DFT results

Sc$_{0.25}$Ga$_{0.75}$TaO$_{4}$ [P2/c], random solid solution | DFT-r2SCAN | average nearest-neighbor distance d(Ga–O) 2.00 Å | average nearest-neighbor distance d(Sc–O) 2.09 Å
Fe$_{0.25}$Zn$_{0.75}$Cr$_{2}$O$_{4}$ [Fd$\bar{3}$m], random solid solution | r2SCAN+U | average nearest-neighbor distance d(Zn–O) 1.97 Å | average nearest-neighbor distance d(Fe–O) 2.00 Å
Hf$_{0.762}$Ti$_{0.238}$Te$_{2}$ [P$\bar{3}$m1], random solid solution | r2SCAN+rVV10 | average nearest-neighbor distance d(Ti–Te) 2.80 Å | average nearest-neighbor distance d(Hf–Te) 2.87 Å
Ba1.5Ca0.5CuO3 [Immm], random alloy | DFT-r2SCAN | average nearest-neighbor distance d(Ba–O) 2.73 Å | average nearest-neighbor distance d(Ca–O) 2.57 Å
Fe$_{0.5}$Ga$_{0.5}$N [F$\bar{4}$3m], random solid solution | DFT-r2SCAN | average nearest-neighbor distance d(Ga–N) 1.94 Å | average nearest-neighbor distance d(Fe–N) 1.95 Å
Mn$_{0.25}$Fe$_{0.75}$Pt [P4/mmm], random solid solution | DFT-r2SCAN (remark: One of its two starts of the spins gave no result, and may have been far lower, so its energies are only upper limits) | ⟨d$_{NN}$(Fe–Fe)⟩ 2.73 Å | average nearest-neighbor distance d(Fe–Mn) 2.85 Å | average nearest-neighbor distance d(Fe–Pt) 2.69 Å | ⟨d$_{NN}$(Mn–Mn)⟩ 2.88 Å | average nearest-neighbor distance d(Mn–Pt) 2.69 Å
In$_{6.25}$Ga$_{0.75}$Te$_{10}$ [R32], random solid solution | r2SCAN+rVV10 | ⟨d$_{NN}$(In–In)⟩ 2.76 Å | average nearest-neighbor distance d(In–Ga) 2.65 Å | average nearest-neighbor distance d(In–Te) 2.82 Å | average nearest-neighbor distance d(Ga–Te) 2.66 Å
Co0.746Cu0.254 [Fm-3m], random alloy | DFT-r2SCAN | ⟨d$_{NN}$(Co–Co)⟩ 2.48 Å | average nearest-neighbor distance d(Co–Cu) 2.51 Å | ⟨d$_{NN}$(Cu–Cu)⟩ 2.49 Å
LaRh$_{0.25}$Ti$_{0.75}$O$_{3}$ [Pnma], random solid solution | r2SCAN+U | average nearest-neighbor distance d(Ti–O) 2.02 Å | average nearest-neighbor distance d(Rh–O) 2.21 Å
Rh$_{1.5}$Al$_{0.5}$O$_{3}$ [R$\bar{3}$c], random solid solution | DFT-r2SCAN | average nearest-neighbor distance d(Al–O) 1.95 Å | average nearest-neighbor distance d(Rh–O) 2.05 Å
Mg$_{0.75}$Ni$_{0.25}$O [Fm$\bar{3}$m], random solid solution | r2SCAN+U | average nearest-neighbor distance d(Ni–O) 2.10 Å | average nearest-neighbor distance d(Mg–O) 2.10 Å
NiGa$_{0.767}$Al$_{0.233}$ [Pm$\bar{3}$m], random solid solution | DFT-r2SCAN | average nearest-neighbor distance d(Ni–Al) 2.49 Å | average nearest-neighbor distance d(Ni–Ga) 2.49 Å
Zn0.125Mg0.875GeP2 [I-42d], random alloy | DFT-r2SCAN | average nearest-neighbor distance d(Zn–P) 2.41 Å | average nearest-neighbor distance d(Mg–P) 2.53 Å
Mo$_{0.25}$In$_{0.75}$P [F$\bar{4}$3m], random solid solution | r2SCAN+rVV10 | average nearest-neighbor distance d(In–P) 2.55 Å | average nearest-neighbor distance d(Mo–P) 2.39 Å
AgGa$_{0.75}$In$_{0.25}$Te$_{2}$ [I$\bar{4}$2d], random solid solution | r2SCAN+rVV10 | average nearest-neighbor distance d(In–Te) 2.79 Å | average nearest-neighbor distance d(Ga–Te) 2.64 Å
GdTi0.125Ga0.875O3 [Pnma], random alloy | r2SCAN+U | average nearest-neighbor distance d(Ti–O) 2.03 Å | average nearest-neighbor distance d(Ga–O) 1.99 Å